Calculated properties

[r²SCAN] Gd₂Os₃Ir₆B₆ (P6/mmm, #191) (remark: the magnetic order is undecided): total magnetic moment per atom = 0.76 μB per atom
[r²SCAN] Ca₂MnRuGe₂ (P4/nmm, #129): total magnetic moment per atom = 0.00 μB per atom
[r2SCAN+U] CuNiO₂ (I4₁/amd, #141): total magnetic moment per atom = 0.00 μB per atom
[r2SCAN+rVV10] Tl₂ZnFe(CN)₆ (Fm3̄m, #225): total magnetic moment per atom = 0.00 μB per atom